DFT results

Formula & Case & Theory & Remark & E_int at R = 0.9 Å [eV] \\
\hline
isolated Ge⁰–Os⁰ atom pair & lowest-energy electronic solution found, vs. two non-interacting atoms & scalar-relativistic CCSD(T) & not checked against measurements & 292.1 \\